[r2SCAN+rVV10, against HSE06's band edges] Cs₃TlBi₂ intermetallic (Ibam, orthorhombic), Hᵢ center: formation energy of interstitial H⁺ at the valence-band top = 0.71 eV
[OFR2] NiRh₃ intermetallic (P6₃/mmc, hexagonal): volume = 13.0 Å³ per atom
[r2SCAN+rVV10, against HSE06's band edges] Mg₄SSe₂Te (P4̄m2, tetragonal), Li_Mg center: defect's deepest level, from the nearer band edge = 1.06 eV, defect's acceptor level, above the valence-band top = 1.06 eV
[r2SCAN+rVV10] barium bismuth indium sulfide Ba₂BiInS₅ (Cmc2₁, orthorhombic), (110)-oriented surface: surface energy = 0.74 J/m²
[optB86b-vdW] Ba₂Ni₂Ga intermetallic (R3̄m, rhombohedral): calculated band gap = 0.00 eV
[DFT-r2SCAN] ZrZn₂In intermetallic (P4/mmm, tetragonal), (111)-oriented surface (remark: on (111), next to Zr): barrier to splitting adsorbed NH3 in r2SCAN = 1.03 eV, barrier to splitting gaseous NH3 in r2SCAN = 0.11 eV, transition-state energy for splitting NH3 in r2SCAN = 0.11 eV
[DFT-r2SCAN] skutterudite Ru₄Sb₁₂Sr, (100)-oriented surface: surface energy = 0.85 J/m²
[DFT-r2SCAN] barium yttrium oxide Ba₃Y₂O₆ (I4/mmm, tetragonal), (101)-oriented surface: ionization energy = 4.15 eV
[r2SCAN+U] BaCoO2 (P3121), neutral O vacancy, O-rich: formation energy = 5.00 eV
[DFT-r2SCAN] scandium palladium telluride Sc₇Pd₂Te₂ (Imm2, orthorhombic): formation energy = -0.85 eV per atom
[DFT-r2SCAN] Rh18Zn11B8 (P4/mbm): adsorption energy of H by r2SCAN = -0.55 eV
[DFT-r2SCAN] Ba₁₆O₄₈ReTi₁₂Zr₃ (R3m, rhombohedral): formation energy = -3.38 eV per atom